DFT results

According to DFT-HSE06, a platinum atom occupying an aluminum lattice site (PtAl) in AlN (charge -1, spin 1, about Cs symmetry, nucleus: Al with 4 N at 1.85 to 1.91 Å, 3.03 Å from the atom with the most spin) has a ²⁷Al nuclear quadrupole coupling constant (NQCC) of -4.69 MHz, an asymmetry of the EFG tensor of 0.79, a N↑ − N↓ in the atom's Voronoi cell of 0.003 electrons, a N_s↑ − N_s↓ in the atom's PAW sphere of -0.001 electrons, a net p-electron spin within the atom's projector augmented-wave sphere of -0.001 electrons and a d contribution to the site's PAW-sphere spin magnetisation of 0.001 electrons.